Simulation summary

* HfO₄Pb (space group No. 113): BLYP average volume per atom 14.2 Å³/atom
* Bi₂O₆PbSn (space group No. 148): DFT-r2SCAN E_f -1.36 eV per atom
* Hg₃S₅SeZn₃ (space group No. 156): Stillinger-Weber (force field) Voigt–Reuss–Hill shear modulus 28.16 GPa, Young's modulus (Voigt–Reuss–Hill average) 75.73 GPa, elastic modulus C11 121.3 GPa, elastic modulus C12 61.63 GPa, elastic modulus C13 59.25 GPa, elastic modulus C33 127.8 GPa
* KSe₈ (space group No. 119): DFT-r2SCAN E_f -0.13 eV per atom